Simulation summary

Crystal  Symmetry  Method  Polycrystalline shear modulus in the Voigt-Reuss-Hill approximation [GPa]  Young's modulus (Voigt–Reuss–Hill average) [GPa]  Highest phonon frequency at q = 0 for the cell used in the calculation [1/cm]  Alloy formation enthalpy from the P4/mmm parent compounds PtPd₄InGe and PtPd₄MgGe [meV/atom]  Poisson's ratio ν_H in the Hill approximation  Polycrystalline P-wave velocity [km/s]
Pt2Pd8MgInGe2  I4/mmm  PET-OMat-S (machine-learned potential)  48.27  130.2  249.2  -1.599  0.348  4.338